Task: estimate the HSE06 result for CsThAgPo3 [Cmcm].
Answer: theoretical E$_g$^dir 1.60 eV and theoretical band gap with SOC 0.90 eV

Task: estimate the r2SCAN result for monoclinic GaWN$_3$ [Cc, monoclinic].
Answer: cell volume per atom 16.6 Å³/atom

Task: estimate the HSE06 result for tetragonal Mg$_6$AsPN$_2$ [I-42m, tetragonal].
Answer: theoretical E$_g$^dir 2.27 eV and theoretical band gap with SOC 2.23 eV

Q: What does r²SCAN+rVV10 give for orthorhombic Ba$_3$SiO [Pnma, orthorhombic]?
A: The cell volume per atom is 30.4 Å³/atom.